RuHCl3 adsorbed on RuAl(110) exposing both Al and Ru atoms
functional: rev-vdW-DF2
minimum bond length from adsorbed-species ruthenium to surface aluminum: 2.31 angstrom
minimum Ru(ads)-Ru(surf) bond distance: 2.75 angstrom
minimum bond length from adsorbed-species chlorine to surface ruthenium: 2.37 angstrom
minimum bond length from adsorbed-species hydrogen to surface ruthenium: 1.84 angstrom
longest Ru-Cl bond length in the adsorbate: 2.49 angstrom
Ru-H bond length of the adsorbed species: 1.71 angstrom